First-principles data

optB88-vdW//r2SCAN+rVV10 gives (1-ethyl-1,4-cyclohexadiene)(ethylbenzene)ruthenium adsorbed on clean, unfunctionalized surface of amorphous HfO2 (surface cell area 1.19 nm²) (remark: not checked against measurements; one patch of a glass that a learned potential made) a ΔE_ads for the molecularly adsorbed state (negative = stable) of -1.72 eV.